Calculated properties

PBEsol on r²SCAN+rVV10 geometries predicts that perovskite SrTiO3 with 1 Nd for Sr and 1 Al for Ti in 8 formula units (one quasi-random cell, stress-free, space group P1, pseudocubic axes a ≤ b ≤ c) (remark: not checked against measurements) has a mean Born effective charge of Ti along a of 6.79 e, a mean Born effective charge of Ti along b of 6.86 e, a mean Born effective charge of Ti along c of 6.87 e, a mean Born effective charge of Al along a of 3.99 e, a mean Born effective charge of Al along b of 3.94 e and a mean Born effective charge of Al along c of 3.94 e.